Computed values

Calculations on the etch step (*Ge)(*GeH)(*Si)Si(OH) + HCl(g) → (*Ge)(*Si)SiCl(OH) + *GeH2 (HCl breaking the Si-Ge dimer bond) on Si0.5Ge0.5(100) with each Si–Ge dimer capped by OH at Si and H at Ge, alternating sides along the row (Si site with initial bond lengths Si–O 1.66 Å, Si–Si 2.36 Å, Si–Ge 2.40 and 2.46 Å, cleavage of the 2.46 Å bond, 1.22 nm² surface cell) with RPBE//r2SCAN+rVV10 (remark: not checked against measurements; one random arrangement of the alloy) yield an energy of adsorption before reaction (negative = favourable) of -0.14 eV and a product energy relative to the separated reactants of -0.37 eV.
Calculations on the reaction CHCN* → CH* + CN* on Al-terminated NiAl(100) with RPBE//rev-vdW-DF2 yield a transition-state energy relative to the adsorbed reactant of 1.77 eV.
With harmonic transition-state theory on RPBE//rev-vdW-DF2, we obtain for bond scission in SiClN(CH3)2* yielding SiN(CH3)2* + Cl* on Si-terminated HfSi(210) (axes chosen so that b < c < a) a lg(k_fwd/s⁻¹) at 200 °C of 10.1, a lg(k_fwd/s⁻¹) at 300 °C of 10.6, a lg(k_fwd/s⁻¹) at 400 °C of 10.9 and a log10 kb (s⁻¹ per site, unit coverages) at 300 °C of 8.0.
Calculations on the band of the rock of NH2 bonded to Si (the highest in wavenumber of 3 such; one mode per cell) at the reacting site after the step N-H* + Hf(NMe2)4 → N-Hf(NMe2)3* + HNMe2 on β-Si3N4(0001) with 6.0 NH2/nm² and 6.0 NH/nm² (A_cell = 1.5 nm²) with rev-vdW-DF2 (remark: not checked against measurements; the product may have lower forms) yield an integrated IR absorption intensity per cell, polarised along the surface normal of 7.3 km/mol.
Calculations on an O atom (bonded to 2 In, 1 Ga and 1 Zn; 3.23 Å from the defect) at interstitial H (charge -1; as H on metal; nearest metals In at 1.8 Å, In at 1.9 Å, Zn at 2.8 Å, Ga at 2.9 Å and Zn at 3.2 Å) in a-In–Ga–Zn–O with cation ratio In:Ga:Zn = 5:1:3 with LAK on r2SCAN geometries (remark: such values missed their lab check; a learned potential made the glass; usually not the lowest form at this charge) yield a ¹⁷O quadrupole coupling constant (C_Q) of 2.23 MHz.
With transition-state theory on rev-vdW-DF2//r2SCAN+rVV10, we obtain for the etch step (*Ge)2(*GeH)Ge(OH) + HF(g) + H2O(g) → (*Ge)2GeF(OH) + *GeH2 + H2O(g) (HF breaking the Ge-Ge dimer bond, with H2O as the proton's relay) on (100) face of germanium in the 2×1 reconstruction, with each dimer passivated by one OH and one H and OH confined to one side of the row (reacting Ge with initial Ge–O 1.80 Å and Ge–Ge 2.44, 2.45, 2.51 Å, 2.51 Å bond cleaved, 1.28 nm² supercell) (remark: r2SCAN+rVV10 missed its lab check on barriers; a higher saddle may lie on the way) a decadic logarithm of the barrier-crossing rate constant in s⁻¹ from the adsorbed state at 25 °C of -18.5, a decadic logarithm of the barrier-crossing rate constant in s⁻¹ from the adsorbed state at 250 °C of -4.6 and a decadic logarithm of the barrier-crossing rate constant in s⁻¹ from the adsorbed state at 600 °C of 2.8.
With PBEsol, we obtain for the platinum interstitial (Pt(i)) in A-lanthanum oxide (in the lowest-energy configuration along its migration path) (remark: a rival form or path lies close; not checked against measurements) a lowest eigenvalue of the elastic dipole tensor in charge state 0 (positive for lattice expansion) of 12.1 eV, an intermediate principal elastic dipole component, charge 0 (sign convention: positive = expansive) of 15.4 eV and a largest eigenvalue of the defect force-dipole tensor at charge 0 (positive when the defect expands the lattice) of 29.0 eV.
With r2SCAN, we obtain for the fluorine-carbon pair (F(i)–C(Si)) in silicon (N↑ − N↓ equivalent to 1 μB at q = 0 and 0 μB at q = -1, higher-lying local minimum at q = -1) (remark: one charge is never the lowest (negative U); one charge would lose its carrier to a band; such barriers missed their lab check, and real ones can be far lower) an electron capture barrier Eb (classical, CCD, initial charge state q = 0) of 0.17 eV.
With DD-PBE0 on HSE06 geometries, we obtain for the silicon-silicon pair (SiHf–SiHf) in baddeleyite-type hafnium oxide (charge +1, spin 1/2, about C1 symmetry, nucleus: Si with 4 O at 1.65 to 1.71 Å, part of the defect, 3.2 Å from the atom with the most spin) a Voronoi atomic spin population ρ of 0.000 electrons.
Calculations on a single Ti adatom on Ti(0001) under 1.5% of biaxial tension with PBEsol yield a closest Ti separation at the diffusion saddle point (lowest-barrier hop) of 2.51 Å, an adatom height at the transition state of the easiest hop, relative to the clean surface's outermost atom of 1.85 Å and an adatom local spin magnetic moment, magnitude, by Hirshfeld analysis at the saddle of the minimum-barrier hop of 1.09 Bohr magnetons.
Calculations on the gas-phase insertion NiCl2 + SiHCl → Ni(SiHCl2)Cl with ωB97X-D3(BJ) (remark: an atom bridges the metal and another atom in the product) yield a q(Ni) (Hirshfeld, product) of 0.04 e and a q(Si) (Hirshfeld, product) of 0.33 e.
With RPBE//rev-vdW-DF2, we obtain for the reaction cyclo[C(CHC)CCHCHCH]* → cyclo[CCCHCHCH]* + CHC* on Al-terminated Ni2Al3(10-11) (remark: not checked against measurements) a ΔE of reaction with adsorbates at infinite separation of 0.16 eV.
Calculations on a Zn atom (bonded to 4 O at 1.94 to 2.17 Å) in a-GaZnO (Ga:Zn = 1:1) (pristine structure from quench run 8) with LAK on r2SCAN geometries (remark: such values missed their lab check; a learned potential made the glass) yield a ⁶⁷Zn quadrupolar coupling constant C_Q of 22.5 MHz.
Calculations on a Ga atom (neighbours O at 1.84, 1.86 and 1.89 Å; H at 1.58 Å; nearest metal Ga at 2.77 Å; 1.58 Å from the defect) at an O vacancy with one H 2.4 Å away (charge -1; as H on metal; the missing O was bonded to 2 Ga and 1 Zn; the metals nearest to the vacant site are Ga at 1.5 Å, Zn at 1.7 Å, Ga at 2.1 Å, Ga at 2.6 Å and Ga at 2.9 Å) in a-GaZnO (Ga:Zn = 5:1) with r2SCAN (remark: not checked against measurements; a learned potential made the glass; metals trap two of the electrons; without the cell's charged background, about 0.2 eV higher per unit of positive charge; with the core hole its sign may differ) yield an initial-state Ga 1s binding energy relative to the average for gallium in the defect-free film of -0.36 eV and an initial-state Ga 1s core-level binding energy shift relative to the same atom in the defect-free structure of -0.62 eV.
With harmonic transition-state theory on rev-vdW-DF2, we obtain for the loss of one H atom from adsorbed CHOH to the Hf/N-terminated HfN(100) surface, leaving COH* and H* (remark: this method missed its lab check on barriers) a lg(k_fwd/s⁻¹) at 200 °C of 1.6, a lg(k_fwd/s⁻¹) at 300 °C of 3.5, a lg(k_fwd/s⁻¹) at 400 °C of 4.8 and a log10 kb (s⁻¹ per site, unit coverages) at 300 °C of 6.0.
Calculations on the vacancy-sulfur pair (VO–SO) in β-gallium oxide (on O bonded to 3 Ga at 1.91 Å on average and O bonded to 4 Ga at 2.01 Å on average, magnetization 1 μB per cell at charge +3 and 0 μB per cell at charge +2) with DD-r2SCAN (remark: one charge is never the lowest (negative U); the same atoms are lower as another defect; the pair isn't bound at some charges; from an extrapolated curve; such barriers missed their lab check, and real ones can be far lower) yield an electron capture barrier Eb (classical, CCD, initial charge state q = +3) of 1.36 eV.
Calculations on the aqueous half-reaction [Co(C2O4)(H2O)4]⁺ + e⁻ ⇌ [Co(C2O4)(H2O)4] (ligand, in any protonation state: oxalate) with r2SCAN-D4/SMD//B3LYP-D4 with no outer waters and a literature proton hydration energy (remark: the same calculation in ωB97M-V/SMD missed its lab check; the method's mean absolute error on like measurements is 0.26 V) yield a standard reduction potential vs. SHE of 1.04 V.
Calculations on the band of the rock of CH3 bonded to Si (mixed with the antisymmetric Si-C stretch of CH3 bonded to Si; the 3rd highest in wavenumber of 3 such; 2 modes per cell) at the reacting site before the step O-SiMe3* + MoO2Cl2 → O-MoO2Cl* + SiMe3Cl (earlier: SiMe3(NMe2) binds at O-H and loses NMe2 as HNMe2) on OH-terminated α-cristobalite SiO2(101) with 4.9 single Si-OH groups per nm² (A_cell = 1.6 nm²) with PBEsol (remark: such values missed their lab check in r2SCAN+rVV10; less sure, as it couples to atoms that were held) yield a harmonic band position averaged over modes with intensities as weights of 641 1/cm.
Calculations on the magnesium-germanium pair (MgAl–GeAl) in α-alumina in No. 167 (charge -1, spin 1/2, about C3 symmetry, nucleus: Al with 6 O at 1.83 to 1.99 Å, 2.83 Å from the atom with the most spin, mean of 3 alike) with DD-PBE0 on HSE06 geometries (remark: this charge is never the stable one) yield a quadrupole coupling constant CQ(²⁷Al) of 3.07 MHz and a Voronoi atomic spin population ρ of -0.001 electrons.
Calculations on arsenic incorporated on the oxygen sublattice (AsO) in baddeleyite (zirconia) (at the O site with 3 Zr neighbors (average distance 2.09 Å), spin moment 0 μB in the +3 charge state and 1 μB in the +2 charge state, with the +3 charge state in a metastable structure) with DD-r2SCAN (remark: it has rearranged away from the named sites; one charge is never the lowest (negative U)) yield a (3+/2+) charge transition level above the VBM of 3.22 eV and a (3+/2+) charge transition level below the CBM of 2.79 eV.
Calculations on the vacancy-vacancy pair (VZn–VSe) in zinc selenide (most stable geometry for each charge state) with DD-r2SCAN (remark: not checked against measurements) yield a relaxation volume in charge state 0 of 2.5 Å³, a formation energy sensitivity to equibiaxial tensile strain in the (001) plane for the defect with charge 0, ∂E_form/∂ε of -9 meV/%, a strain sensitivity of the defect formation energy under [110] uniaxial tensile stress, signed minimum over orientations (q = 0) of -12 meV/% and a strain sensitivity of the defect formation energy under [110] uniaxial tensile stress, signed maximum over orientations (q = 0) of 4 meV/%.
With DD-RSH-CAM, we obtain for iron incorporated on the yttrium sublattice (FeY) in YAG (YAG) in No. 230 (remark: less sure for a partly filled d or f shell; the carriers may be the host's own; a charge may not be stable; the host's gap may be too wide; this method missed its lab check) a (3+/2+) charge transition level above the VBM of 0.66 eV, a (3+/2+) charge transition level below the CBM of 7.42 eV, a (2+/+) charge transition level above the VBM of 1.70 eV and a (2+/+) charge transition level below the CBM of 6.37 eV.
With r2SCAN+rVV10//rev-vdW-DF2, we obtain for H2O2(ad) → 2 OH(ad) on Ir(111) (CH2CHCH2 precoverage: 2.9 nm⁻²) (lateral cell area: 1.03 nm²) (remark: not checked against measurements) a ΔE of reaction with adsorbates at infinite separation of -2.97 eV.
Calculations on a single S adatom on the Au(111) surface with RPBE (remark: the same calculation in r2SCAN+rVV10 missed its lab check on barriers) yield a minimum activation energy for surface diffusion by hopping of 0.451 eV.
Calculations on hydrolysis of the Si–O bond in the SiO2 cluster model SiF3-OSi(OH)3 by H2O in aqueous solution (without additional explicit water molecules, etchant 1 mol L⁻¹, associative route) with PBE0-D3(BJ)/SMD//B3LYP-D4 (remark: this method missed its lab check) yield a ΔG of the reactant complex vs. separated reactants (25 °C) of 3.7 kJ mol⁻¹, a first transition-state free energy referenced to the reactants at infinite separation (silicon–oxygen bond formation, 25 °C) of 25.2 kJ mol⁻¹, a ΔG of the first intermediate (adduct) vs. separated reactants at 25 °C of 20.4 kJ mol⁻¹, a free energy of the hydrogen-transfer transition state TS2 with respect to the isolated reactants at 25 °C of 112.3 kJ mol⁻¹, a ΔG(separated reactants → adduct Int2) at 25 °C of 43.1 kJ mol⁻¹ and a relative Gibbs energy of TS3 (Si-O scission, 25 °C, separated reactants = 0) of 44.3 kJ mol⁻¹.
Calculations on an In atom (with a share of the trapped electrons; neighbours O at 2.09, 2.10, 2.22 and 2.26 Å; nearest metal Ga at 2.68 Å; 2.65 Å from the defect) at interstitial H (charge -1; as a hydroxyl; nearest metals Ga at 2.4 Å, Zn at 2.4 Å, In at 2.7 Å, Ga at 3.0 Å and Ga at 3.0 Å) in amorphous In-Ga-Zn oxide (In:Ga:Zn = 1:3:2) with HSE06 on r2SCAN geometries (remark: such values missed their lab check, which had only other elements; a learned potential made the glass; metals trap two of the electrons, and in HSE06 such forms are almost never as stable as charge +1) yield a nuclear quadrupole interaction constant C_Q(¹¹⁵In) of 373 MHz and an electric field gradient asymmetry parameter of 0.52.
Calculations on the gas-phase reaction WO2Cl2 + PH3 → WO2(PH2)Cl + HCl with ωB97X-D3(BJ) yield an activation entropy at 298 K and 1 bar relative to the separated reactants on the singlet surface of -142.8 J/(mol K) and a zero-point energy correction to the activation enthalpy from separated reactants (singlet pathway) of -2.2 kJ mol⁻¹.
Calculations on a C atom (in C5H16NSi, which has no bond to the surface; bonded to 3 H and Si; C-Si 1.86 Å) of reacted SiMe3(NMe2) (turned into C5H16NSi (with H from the slab, with no bond to the surface)) on GaAs(100)-(2×2), ending in As dimers with one H each (coverage 0.78 × 10¹⁴ cm⁻²) with PBEsol ΔSCF on r2SCAN+rVV10 geometries (remark: its lab check passed, but had no case like this; other products may be lower) yield a binding energy Eb of the carbon 1s level with respect to the vacuum level of the surface without adsorbates (calibrated to one measured line) of 290.79 eV.
Calculations on an O atom (bonded to 2 Ga and 1 Zn; 3.36 Å from the defect) at interstitial H (charge -1; as a hydroxyl; nearest metals Zn at 2.6 Å, In at 2.7 Å, Ga at 3.4 Å, Ga at 3.5 Å and Zn at 3.6 Å) in amorphous InGaZnO4 of low density (5.24 g/cm³) with r2SCAN (remark: such values missed their lab check; a learned potential made the glass; metals trap two of the electrons, and in HSE06 such forms are almost never as stable as charge +1; includes a lasting rearrangement of the glass) yield a ¹⁷O quadrupole coupling constant (C_Q) of 3.88 MHz and an electric field gradient asymmetry parameter of 0.53.
With ωB97X-D3(BJ), we obtain for the gas-phase oxidative addition Ru(acac)2(CO) + HI → RuH(acac)2I(CO) (acac: acetylacetonate) a S(TS) − ΣS(isolated starting reactants) at 298 K and 1 bar for step 1 of 2 on the singlet path of -136.6 J/(mol K) and a zero-point energy contribution to the transition-state enthalpy relative to the separated reactants (singlet pathway, step 1 of 2) of 1.9 kJ mol⁻¹.
Calculations on a single Co atom adsorbed on a pseudomorphic Ir bilayer on Ru(0001) with r2SCAN+rVV10 (remark: not checked against measurements; the added element's arrangement is assumed) yield a minimum activation energy for surface diffusion by hopping of 0.190 eV.
Calculations on the etch reaction CuBr(s) + 2 pyridine(g) → CuBr(py)2(g) (py = pyridine) of bulk CuBr crystal in F-43m with r2SCAN+rVV10 yield an overall reaction energy per atom removed of -0.11 eV.